First-principles data

Within r2SCAN+D4, wurtzite AlP is found to have a hole effective mass (harmonic mean over directions) of 0.466 mₑ.

Within GGA-PBEsol, NbN (space group Fm-3m) is found to have a N(E) within ~0.2 eV of E_F of 0.479 states/eV per atom.

Within GGA-PBE, LiZnP (space group F-43m) is found to have a hole effective mass (harmonic mean over directions) of 0.221 mₑ, a G_Hill of 51.04 GPa, a polycrystalline Young's modulus (Hill) of 120.9 GPa, a C11 of 125.4 GPa and a C12 of 32.95 GPa.

Within revPBE, Sr2HfTiO6 (space group I4/m) (remark: doubtful: it includes the strain energy of another functional's geometry) is found to have a formation energy from the elements of -3.04 eV/atom.

In3AlAs4 (space group R3m) (biaxially strained by -2.4% in the (0001) plane) was studied in GGA-PBEsol, where its lattice parameter a equals 4.132 Å, its lattice parameter c equals 42.11 Å, its density ρ equals 5.369 g/cm³, its mean nearest-neighbor separation equals 2.539 Å, its smallest first-neighbour distance of indium equals 2.581 Å and its longest In bond length in the first coordination shell equals 2.638 Å.

Within GGA-PBEsol, LiBiHf2O6 (space group Fm-3m) is found to have a cell volume per atom of 13.4 Å³ per atom.

Within MACE-MPA-0 (machine-learned potential), Pb2ZrHfO6 (space group Amm2) (remark: without LO-TO splitting) is found to have a maximum zone-center phonon frequency (no LO-TO splitting) of 697 cm⁻¹.

Within GGA-PBE, CuAu-ordered InGaSb2 (space group P-4m2) is found to have a cell volume per atom of 32.9 Å³ per atom.

Within r²SCAN, CaNiF5 (space group C2/c) is found to have a maximum site-projected spin moment of 2.200 μ_B.

Within GFN1-xTB (tight binding), Ge5Si3 (space group P3m1) (biaxially strained by -1.2% in the (0001) plane) is found to have a cell volume per atom of 23.0 Å³ per atom.

Within HSE06@PBE, LiPO2H2 (space group C2/m) is found to have a calculated minimum vertical band gap of 6.782 eV.

Ti2SiGe (space group Pmmm) was studied in GGA-PBEsol, where its lattice parameter a equals 3.627 Å, its b-axis length equals 3.773 Å, its lattice parameter c equals 4.352 Å, its density ρ equals 5.479 g/cm³, its mean nearest-neighbor separation equals 2.617 Å and its smallest first-neighbour distance of silicon equals 2.617 Å.